Within v2-sregTM, IrBaSiO<sub>6</sub> (space group P312) (+2.25% shear deformation between [0001] and [11-20]) is found to have a net magnetic moment μ of 0.30 Bohr magnetons per atom. Tl2MnSiS4 (space group I-42m) (on the lattice of Tl2MnSiSe4) was studied in HSE06, where its mean NN distance equals 2.483 angstrom and its average nearest-neighbor distance at the 2-coordinate S site equals 2.343 angstrom. Within PBEsol, MnMgSe<sub>2</sub> (space group P-4m2) ((001) in-plane biaxial strain of +1%) is found to have a volume of 25.4 Å3/atom. Ru<sub>2</sub>SrBaO<sub>6</sub> (space group Imm2) (-0.75% strain applied along the [001] axis) was studied in r2SCAN, where its net magnetic moment μ equals 0.40 Bohr magnetons per atom. Within LDA, β-brass (ZnCu) (space group Pm-3m) ((111) in-plane biaxial strain of +1.5%) (remark: without LO-TO splitting) is found to have a highest Γ-point phonon frequency of 243 cm-1. Within r2SCAN, Ag<sub>2</sub>Au<sub>5</sub>Mg (space group I4/mmm) ((100)-plane biaxial strain: +1.5%, cell clamped out of plane) is found to have a density of states N(E) averaged over approximately E<sub>F</sub> ± 0.2 eV of 0.278 states/eV per atom, a strain energy per atom of 6.043 meV atom⁻¹ and an average of the two in-plane principal stresses (tension taken as positive) of 3.656 GPa. ordered Zr<sub>0.25</sub>Ti<sub>0.75</sub>O<sub>2</sub> (space group Pm) (+1.2% strain applied along the [010] axis) was studied in WC, where its electron effective mass equals 3.43 m_0. Within LDA, ScCu4Cd (space group F-43m) is found to have a ΔH<sub>f</sub> of -0.27 eV/atom. Within MACE-MPA-0 (machine-learned potential), Zn6SnS3Se4 (space group Cm) (remark: without LO-TO splitting) is found to have a highest Γ-point phonon frequency of 311 cm-1. C<sub>12</sub>H<sub>4</sub>F<sub>4</sub>Cl<sub>2</sub>Se<sub>2</sub> (space group P-1) (-1% strain applied along the [010] axis) was studied in rVV10, where its volume equals 13.2 Å3/atom. Within HSE06, MgGeZnSe<sub>3</sub> (space group P3m1) is found to have a volume of 20.6 Å3/atom. RuSbP (space group Pmn21) was studied in HSE06, where its computed direct gap E<sub>g</sub>,dir equals 1.354 eV. Within PBEsol, Zn<sub>6</sub>IrEuBa (space group P3m1) is found to have a theoretical density of 8.414 g/cm3, a mean NN distance of 2.713 angstrom, a unit-cell parameter a of 5.799 angstrom, a lattice parameter c of 5.921 angstrom and an average nearest-neighbor distance at the 18-coordinate Eu site of 3.359 angstrom. GaTa<sub>2</sub>C MAX phase (+0.75% strain applied along the [1-100] axis) was studied in PBEsol, where its density of states N(E) averaged over approximately E<sub>F</sub> ± 0.2 eV equals 0.381 states/eV per atom, its strain energy per atom equals 0.629 meV atom⁻¹ and its axial stress under uniaxial loading (tensile positive) equals 1.962 GPa. Co<sub>2</sub>RuTa (space group P4/mmm) (+2.4% strain applied along the [100] axis) was studied in BEEF-vdW, where its density of states N(E) averaged over approximately E<sub>F</sub> ± 0.2 eV equals 1.086 states/eV per atom, its average v<sub>F</sub> equals 3.055 10⁵ m/s, its strain energy per atom equals 4.505 meV atom⁻¹ and its axial stress under uniaxial loading (tensile positive) equals 4.707 GPa. Within r2SCAN, Hf7ZrC2N2 (space group Pmm2) is found to have a theoretical density of 12.16 g/cm3, a mean NN distance of 2.245 angstrom, a unit-cell parameter a of 3.301 angstrom, a lattice parameter b of 7.578 angstrom, a lattice parameter c of 7.606 angstrom and an average nearest-neighbor distance at the 3-coordinate Zr site of 2.284 angstrom.